DFT results

GGA-PBEsol predicts that RuIr in P-3m1, No. 164 has an electronic density of states near the Fermi level (within about 0.2 eV) of 0.867 states/eV per atom and an average vF of 5.232 10⁵ m/s.

HSE gives Pt2Pd4In in C2/m an electronic density of states near the Fermi level (within about 0.2 eV) of 0.519 states/eV per atom.

HISS+SOC gives the (110) surface of LaYAgZn in P4mm (5.1 Å film) an electronic density of states near the Fermi level (within about 0.2 eV) of 0.971 states/eV per atom.

GGA-PBEsol predicts that a (100) surface slab of Ca2MgPt2 (approx. thickness 9 Å, Sr instead of the outermost Ca) (remark: doubtful) has an electronic density of states near the Fermi level (within about 0.2 eV) of 0.488 states/eV per atom.

GGA-PBEsol predicts that a (110) surface slab of La8PtAu2 (around 10 Å in thickness, indices relative to the ordered structure's axes, outermost La exchanged for Y) has an electronic density of states near the Fermi level (within about 0.2 eV) of 1.363 states/eV per atom.

r²SCAN gives the (110) surface of NbW3 in Fm-3m (9.0 Å film) an electronic density of states near the Fermi level (within about 0.2 eV) of 0.656 states/eV per atom.

HISS predicts that LaNbPO in P4/nmm, No. 129 has an electronic density of states near the Fermi level (within about 0.2 eV) of 0.325 states/eV per atom.

HSE predicts that TaNb2W2Mo in Amm2, No. 38 has an electronic density of states near the Fermi level (within about 0.2 eV) of 0.564 states/eV per atom.

r²SCAN predicts that Fe3Ni4Ga in I4/mmm, No. 139 has an electronic density of states near the Fermi level (within about 0.2 eV) of 0.532 states/eV per atom, a spin polarization near the Fermi level of -44.48 % and a largest local spin magnetic moment μ_spin of 2.928 μB.

HSE predicts that the (100) face of TaV2Co5 in I4/mmm, No. 139 (film 7.2 angstroms in thickness) has an electronic density of states near the Fermi level (within about 0.2 eV) of 0.644 states/eV per atom.

GGA-PBEsol gives the (110) face of ordered YIn0.2Al0.8 in P4/mmm, No. 123 (film 7.6 angstroms in thickness) an electronic density of states near the Fermi level (within about 0.2 eV) of 1.075 states/eV per atom.

HSE predicts that FeIr8 in I4/mmm, No. 139 has an electronic density of states near the Fermi level (within about 0.2 eV) of 0.687 states/eV per atom, a spin polarization near the Fermi level of 14.90 % and a largest local spin magnetic moment μ_spin of 3.578 μB.